| crystal | space group | system | method | E$_{surf}$ [J m⁻²] |
|---|---|---|---|---|
| triclinic barium bismuth vanadium oxide BaBi$_6$V$_4$O$_{20}$ | P$\bar{1}$ | (001) surface | r2SCAN | 0.44 |
| Ca5Sb3 | P63/mcm | (10-12) surface | PBEsol | 0.58 |
| tetragonal In$_2$GeTe | I$\bar{4}$2d | (102) surface | r2SCAN+rVV10 | 0.60 |
| hexagonal Ba$_2$Sr(CO$_3$)$_3$ | P6$_3$mc | (11$\bar{2}$6) surface | r2SCAN | 0.56 |
| α-diniobium carbide | Pnma | (001) surface | r2SCAN | 3.21 |
| tetragonal TiMnPt$_2$ intermetallic | I4/mmm | (213) surface | r2SCAN | 2.00 |
| orthorhombic Ti$_4$Sn intermetallic | Imma | (105) surface | r2SCAN | 1.72 |
| Zr2Zn | I4/mmm | (100) surface | r2SCAN | 1.86 |
| KScSiO4 | P31c | (10-10) surface | r2SCAN | 0.82 |
| InAl2N3 | Cmc21 | (010) surface | r2SCAN | 1.92 |
| C20H4B2F10 | P-1 | (01-1) surface | r2SCAN+rVV10 | 0.13 |
| cubic scandia | - | (111) surface | r2SCAN | 1.14 |